First-principles data

With PBEsol, we obtain for Ba2PdO3(001) (Immm) (19.8 Å film) a surface formation energy of 0.47 J/m2.

Calculations on CsAg3Se2(100) (C2/m) (15.2 Å film) with PBEsol yield a VBM depth below vacuum of 3.76 eV.